Simulation summary

HfZrN2 (P-3m1), P-3m1 order with 12% unlike pairs by revPBE → density of states within about 0.4 eV of the Fermi level 0.269 states/eV per atom, energy relative to the P3m1 order 0.959 meV/atom
Si₈C₃Ge₅ (#6) by SCAN → density of states within about 0.4 eV of the Fermi level 0.113 states/eV per atom
VO2 (Imma), spins alternating (010) planes by PBEsol → density of states within about 0.4 eV of the Fermi level 0.705 states/eV per atom, largest spin moment on one atom 0.385 μB, energy relative to the ferromagnetic start 111.4 meV per V atom
Si₇C₆Ge (#160) by r2SCAN+rVV10 → density of states within about 0.4 eV of the Fermi level 0.114 states/eV per atom
Nb₂Zr₂HfO₁₀ (#166), +1% biaxial strain in the (0001) plane by PBE (remark: doubtful) → density of states within about 0.4 eV of the Fermi level 0.518 states/eV per atom
NbTi (#65) by PBEsol → density of states within about 0.4 eV of the Fermi level 1.618 states/eV per atom
Ni₂RuPdGe₂Si₂ (#6), at 20 GPa by r2SCAN → density of states within about 0.4 eV of the Fermi level 0.213 states/eV per atom
ScGa₃B₂N₆ (#156) by vdW-DF-C09 → density of states within about 0.4 eV of the Fermi level 0.243 states/eV per atom
Ga₂NSb (#156) by PBE → density of states within about 0.4 eV of the Fermi level 0.308 states/eV per atom
PdCo₃Si₈ (#65), on the lattice of Co3NiSi8 by BLYP → density of states within about 0.4 eV of the Fermi level 0.256 states/eV per atom
Ta₂SrLi₂Te₇ (#139) by PBEsol → density of states within about 0.4 eV of the Fermi level 0.461 states/eV per atom
ReMoW₂S₈ (#156), -0.8% biaxial strain in the (11-20) plane by PBE+D3(BJ) → density of states within about 0.4 eV of the Fermi level 0.246 states/eV per atom, energy relative to the unstrained cell 1.183 meV/atom, mean in-plane stress, positive in tension -1.214 GPa